First-principles data

Q: What does HSEsol give for Ir substituting for In (site 1 of 2) in InSb-IV [Cmcm] (1 in 12)?
A: The electronic density of states near the Fermi level (within about 0.4 eV) is 0.349 states/eV per atom.